Calculated properties

Compound & Space group & Functional & Constant-volume specific heat (Cv, 298 K) [J/g·K] \\
\hline
Sr3ScIrO6 & R-3c & r2SCAN & 0.376 \\
NiVF6 & P-1 & r2SCAN+U & 0.725 \\
Gd3ONSe2 & C2/m & r2SCAN & 0.236 \\
Cs2KCoF6 & Immm & r2SCAN+U & 0.472 \\